First-principles data

compound	symmetry	case	method	result
BiNaO$_{2}$	R$\bar{3}$m	-	HSE	theoretical smallest direct gap 2.582 eV
In6PAs4Sb	R3	-0.5% uniaxial strain along [1-100]	GGA-PBE	energy relative to the unstrained cell 0.152 meV/atom; uniaxial stress, positive in tension -0.299 GPa